Computed values

[PBE0-D3(BJ)//ωB97X-D3(BJ)] gas-phase dissociative electron attachment e⁻ + ZrCpH3 → ZrH3⁻ + Cp (remark: not checked against measurements; a ground state's spin is unsure): thermodynamic energy threshold E_thr at 0 K = 3.84 eV
[PBEsol (partly with r2SCAN force constants) + T-matrix and Boltzmann transport] periclase (magnesium monoxide), B atom occupying a Mg lattice site, 1×10²⁰ cm⁻³ defects in the +1 charge state, B displaced from the lattice site on relaxation, without phonon–carrier scattering (remark: the same calculation in r2SCAN missed its lab check on dopants that give free carriers; the defect's scattering is probably a little low): lattice contribution to the thermal conductivity at 200 K = 60.0 W/(m·K), lattice contribution to the thermal conductivity at 400 K = 30.9 W/(m·K), lattice contribution to the thermal conductivity at 600 K = 20.7 W/(m·K)
[r²SCAN] a-InGaZnO (In:Ga:Zn = 3:1:2), O atom (bonded to 1 In, 1 Ga and 1 Zn; 3.41 Å from the defect) at interstitial H (charge -1; as a hydroxyl; nearest metals In at 2.7 Å, In at 2.8 Å, In at 2.8 Å, Ga at 2.9 Å and Zn at 3.3 Å) (remark: such values missed their lab check; a learned potential made the glass; it may ionize in a larger cell; metals trap two of the electrons, and in HSE06 such forms are almost never as stable as charge +1): ¹⁷O QCC (C_Q) = 6.34 MHz, η (EFG) = 0.56
[harmonic transition-state theory on RPBE//rev-vdW-DF2] Rh(111) surface reaction step RhCl(PF3)2(s) + BH2(s) → Rh(PF3)2(s) + BH2Cl(s), with (s) denoting an adsorbed surface species (remark: further bonds break past the saddle): log10 of the forward rate coefficient in s⁻¹ per surface site at 200 °C, for unit coverages of the reactants = 8.8, log10 of the forward rate coefficient in s⁻¹ per surface site at 300 °C, for unit coverages of the reactants = 9.5, log10 of the forward rate coefficient in s⁻¹ per surface site at 400 °C, for unit coverages of the reactants = 10.0, log10(k_rev/s⁻¹) at 300 °C, per site at unit coverages = 9.0